Simulation summary

formula, case, functional, remark, result
"fluorinated monoclinic HfO2(001), with 7.6 bridging F per nm²", "Cl atom (bonded to Mo, and to Hf of the surface) of intact adsorbed MoO2Cl2, coverage 0.95 per nm²", r²SCAN ΔSCF on r²SCAN+rVV10 geometries, "its lab check passed, but had no case like this; one of several forms of this termination; the surface is metastable, as it has a lower form; partly dissociated, with a bond stretched by over 18%", "core-level Cl 2p3/2 binding energy (from the vacuum level of the adsorbate-free surface, calibrated to one measured line) 204.41 eV"
adsorbate-free Cu (111) facet, "Cl atom (bonded to 3 Cu of the surface) of reacted SiMeCl3 (split into CH3Cl2Si (on Cu) and Cl (on Cu)), coverage 1.14 × 10¹⁴ cm⁻²", PBEsol ΔSCF on r²SCAN+rVV10 geometries, "its lab check passed, but had no case like this; other products may be lower", "core-level Cl 2p3/2 binding energy (from the Fermi level, calibrated to one measured line) 198.36 eV"
(0001) surface of β-Si3N4 with NH2 and NH coverages of 6.0 and 6.0 nm⁻², "Cl atom (in ClH2Si; bonded to Si) of the adsorbed product of the step N-H* + SiH2Cl2 → N-SiH2Cl* + HCl, coverage 0.67 × 10¹⁴ cm⁻²", PBEsol ΔSCF on r²SCAN+rVV10 geometries, "its lab check passed, but had no case like this; the product may have lower forms", "core-level Cl 2p3/2 binding energy (from the vacuum level of the adsorbate-free surface, calibrated to one measured line) 204.01 eV"
0.25 ML O(hcp)/Ru(0001)-(2×2), "Cl atom (bonded to Ti, and to 3 Ru of the surface) of intact adsorbed TiCl4, coverage 0.99 × 10¹⁴ cm⁻²", PBEsol ΔSCF on r²SCAN+rVV10 geometries, "its lab check passed, but had no case like this; partly dissociated, with a bond stretched by over 18%; at best metastable, as a reacted form is lower; a bond of the surface opens", "core-level Cl 2p3/2 binding energy (from the Fermi level, calibrated to one measured line) 198.96 eV"
clean NiSi(010) slab (Miller indices referred to the Pnma cell with b shortest), "Cl atom (bonded to Si of the surface; one of 2 alike) of reacted TaCl5 (split into Cl3Ta (on Ni and Si) and 2 × Cl (on Si)), coverage 0.89 × 10¹⁴ cm⁻²", RPBE ΔSCF on r²SCAN+rVV10 geometries, "its lab check passed, but had no case like this; the thin slab distorts; the surface is metastable, as it has a lower form; other products may be lower", "core-level Cl 2p3/2 binding energy (from the Fermi level, calibrated to one measured line) 198.61 eV"
bare monoclinic ZrO2(-111), "Cl atom (bonded to 2 Zr of the surface) of reacted Si2Cl6 (split into Cl4Si2 (on O and Zr) and 2 × Cl (on Zr)), coverage 0.75 per nm²", HSE06 ΔSCF on r²SCAN+rVV10 geometries, "its lab check passed, but had no case like this; other products may be lower", "core-level Cl 2p3/2 binding energy (from the vacuum level of the adsorbate-free surface, calibrated to one measured line) 203.28 eV"
bare W(110), "Cl atom (in Cl3Hf; bonded to Hf, and to W of the surface; one of 2 alike) of the adsorbed product of the step HfCl4 → HfCl3* + Cl*, coverage 0.88 per nm²", r²SCAN ΔSCF on r²SCAN+rVV10 geometries, "its lab check passed, but had no case like this; the product may have lower forms", "core-level Cl 2p3/2 binding energy (from the Fermi level, calibrated to one measured line) 199.14 eV"
bare amorphous InGaZnO4 substrate, "Cl atom (bonded to Cl, and to Zn of the surface) of intact adsorbed Cl2, coverage 0.86 × 10¹⁴ cm⁻²", r²SCAN ΔSCF on r²SCAN+rVV10 geometries, "its lab check passed, but had no case like this; one small patch, and a learned potential made the glass; partly dissociated, with a bond stretched by over 18%; at best metastable, as a reacted form is lower", "core-level Cl 2p3/2 binding energy (from the vacuum level of the adsorbate-free surface, calibrated to one measured line) 204.59 eV"
bare α-Al2O3(0001), "Cl atom (in Cl4Mo; bonded to Mo; one of 2 alike) of the adsorbed product of the step MoCl5 → MoCl4* + Cl*, coverage 0.73 per nm²", PBEsol ΔSCF on r²SCAN+rVV10 geometries, "its lab check passed, but had no case like this; the product may have lower forms", "core-level Cl 2p3/2 binding energy (from the vacuum level of the adsorbate-free surface, calibrated to one measured line) 203.24 eV"
bare Co(0001), "Cl atom (in AlCl; bonded to Al) of reacted AlCl3 (split into AlCl (on Co) and 2 × Cl (on Co)), coverage 1.19 per nm²", PBEsol ΔSCF on r²SCAN+rVV10 geometries, "its lab check passed, but had no case like this; other products may be lower", "core-level Cl 2p3/2 binding energy (from the Fermi level, calibrated to one measured line) 198.90 eV"
unpassivated silicon (100) in the p(2×2) tilted-dimer structure, "Cl atom (in Cl2MoO; bonded to Mo; Cl-Mo 2.23 Å) of reacted MoOCl4 (split into Cl2MoO (on Si) and 2 × Cl (on Si)), coverage 0.85 × 10¹⁴ cm⁻²", r²SCAN ΔSCF on r²SCAN+rVV10 geometries, "its lab check passed, but had no case like this; other products may be lower; less sure, as electrons probably drifted into a level that the hole pulls down", "core-level Cl 2p3/2 binding energy (from the vacuum level of the adsorbate-free surface, calibrated to one measured line) 203.98 eV"
"SiO2 (amorphous, 4.1 surface OH per nm²)", "Cl atom (in a molecule with no bond to the surface; bonded to Si; one of 6 alike) of intact adsorbed Si2Cl6, coverage 0.69 × 10¹⁴ cm⁻²", HSE06 ΔSCF on r²SCAN+rVV10 geometries, "its lab check passed, but had no case like this; one small patch, and a learned potential made the glass; the surface is metastable, as it has a lower form", "core-level Cl 2p3/2 binding energy (from the vacuum level of the adsorbate-free surface, calibrated to one measured line) 205.85 eV"